DFT results

## AlFeSc2C (P4/mmm)
DFT (LDA) results
ΔH_f: -0.52 eV per atom

## nickel monosilicide (NiSi) (Pmmn), strained +1.8% in shear between [010] and [100]
optB86b-vdW results
density of states within about 0.2 eV of the Fermi energy: 0.290 states/eV per atom
average Fermi velocity: 5.826 10⁵ m/s
strain energy E_s: 1.420 meV/atom
shear stress τ: 2.176 GPa

## Sn2ZrS4Se2 (C2/m), -1.5% equibiaxial strain in (001)
rev-vdW-DF2 results
remark: doubtful: the gap is so narrow that the bands may be inverted
direction-averaged hole mass m_h (harmonic mean): 0.296 mₑ

## NiCuO2 (R-3m), with the lattice vectors of CuFeO2
hybrid DFT (HSE06) results
remark: doubtful: a control may not isolate what it is meant to, or may not be quite as described
magnetization M: 0.25 Bohr magnetons per atom

## Ta4Mo2C3 (P3m1)
DFT (r2SCAN) results
V/N: 13.3 Å3/atom

## Co2Pt3Pd2 (C2/m), spins ferromagnetic
DFT (r2SCAN) results
V/N: 14.2 Å3/atom

## Ta5Ga2C3 (R-3m)
DFT (r2SCAN) results
density of states within about 0.2 eV of the Fermi energy: 0.206 states/eV per atom

## C3H9In (P4_2/n), at 4.5 GPa
HSE06+D3(BJ) results
calculated E_g: 5.22 eV